Computed values

| Crystal | Symmetry | Functional | Result | measured |
|---|---|---|---|---|
| CHf₂S MAX phase | P6₃/mmc, no. 194 | DFT-PBEsol | ratio of the highest to the lowest resistivity by direction 1.74; phonon-limited resistivity at 300 K along the best direction 10.43 μΩ cm; resistivity at 300 K of a square wire 8 nm wide 35.1 μΩ cm; Drude lifetime of the electrons at 300 K 33.4 fs; plasma energy in PBEsol 3.47 eV; phonon-limited resistivity at 77 K by Ziman's formula 1.37 μΩ cm | - |
| BeI₄Na₂ | Pnma, no. 62 | DFT-HSE06 | calculated least direct gap 5.11 eV; calculated band gap with spin-orbit coupling 4.75 eV | - |
| Hf4InC2S | P-6m2 | DFT-PBEsol | phonon-limited resistivity at 300 K 18.2 μΩ cm | - |
| AlAsCa₂O₆ | P2₁/c, no. 14 | DFT-r2SCAN | volume 10.1 Å³/atom | - |
| NaO₂Sc | I4₁/amd, no. 141 | DFT-r2SCAN | density-of-states mass of the electrons 0.93 mₑ; electron mass in the lightest direction 0.62 mₑ; electron mass in the heaviest direction 2.26 mₑ; electrons' distance to the next band at their edge 1.45 eV; density-of-states mass of the holes 3.73 mₑ; hole mass in the lightest direction 1.59 mₑ | - |
| F₁₁PSi₂ | Cm, no. 8 | r2SCAN+rVV10 | energy of formation -3.14 eV/atom | - |
| PdPtSe₂Sn₂ | P2₁, no. 4 | derived from perturbation theory for the dielectric response (r2SCAN) | mean Born charge of Pd -2.09 e; largest principal refractive index 4.96 | - |
| HfAuAl | P63/mmc | PET-MAD, harmonic (on a structure that the potential relaxed and DFT didn't) | lowest optical phonon at Γ (negative if imaginary) by a learned potential -67 cm⁻¹; highest phonon at Γ without the LO shift by a learned potential 333 cm⁻¹; lowest phonon among the waves that double the cell (negative if imaginary) by a learned potential -49 cm⁻¹; most imaginary phonon (negative, or 0 if there is none) by a learned potential -67 cm⁻¹; top of the phonon spectrum by a learned potential 351 cm⁻¹ | - |
| C₂CaNa₂O₆ | R3̄, no. 148 | DFT-r2SCAN | density 2.61 g/cm³; energy above competing phases 14 meV/atom; cohesive energy 5.45 eV/atom | C2CaNa2O6 (nyerereite, Cmc21): density 2.47 g/cm³ |
| AlBaHSn | P3m1, no. 156 | r2SCAN with independent particles and G0W0's gap, at long wavelengths | long-wave birefringence by independent particles 0.481; long-wave refractive index by independent particles 3.47 | - |
| Ca₃O₉TiZr₂ | Pnma, no. 62 | DFT-r2SCAN | net moment 0.00 μB/atom | - |
| Ge₃Zr | Cmcm, no. 63 | PBEsol with the coupling to phonons | Sommerfeld coefficient γ 3.64 mJ/(mol K²) | - |